DFT results

tetragonal CaO₂ (001) on an orthorhombic Ca₂SiO₄ (100) substrate was studied in r2SCAN+rVV10, where its ideal work of separation equals 0.77 J m⁻², its smallest cross-interface atomic separation equals 2.23 Å and its interface dipole potential equals 1.52 eV.
Within r2SCAN+rVV10, hexagonal LaCu₂ (0001) on an orthorhombic Co₂Si (101) substrate is found to have an ideal work of separation of 3.60 J m⁻², a smallest cross-interface atomic separation of 2.36 Å and a contact potential difference of -0.67 eV.
Within r2SCAN+rVV10, the Ir (111)/In₂O₃ (0001) (corundum type) interface (remark: this method failed a lab check: a work of adhesion's change between two substrates) is found to have an ideal work of separation of 1.23 J m⁻², a work of adhesion (capped at twice the metal surface energy) of 1.23 J m⁻² and a contact angle θ of 125 °.
Sn(100) on CoSi(001) (FeSi structure) was studied in r2SCAN+rVV10, where its ideal work of separation equals 1.89 J m⁻², its work of adhesion (capped at twice the metal surface energy) equals 1.19 J m⁻², its contact angle θ equals 0 ° and its interface distance d_int equals 2.09 Å.
P-3m1 TiSe2(0001) on Fm-3m CaTe(100) was studied in r2SCAN+rVV10 (remark: this method failed a lab check: work of separation), where its ideal work of separation equals 0.34 J m⁻².
P4/mmm TiAl(101) on Fm-3m Ni(111) was studied in r2SCAN+rVV10, where its ideal work of separation equals 4.74 J m⁻², its smallest cross-interface atomic separation equals 2.27 Å and its contact potential difference equals -0.54 eV.
P63/mmc VP(10-10) on Pn-3m Cu2O(110) was studied in r2SCAN+rVV10 (remark: this method failed a lab check: work of separation), where its ideal work of separation equals 1.60 J m⁻².
Within r2SCAN+rVV10, β′-NbRu (101) on a cubic SrTiO₃ (110) substrate (remark: this method failed a lab check: work of separation) is found to have an ideal work of separation of 2.44 J m⁻².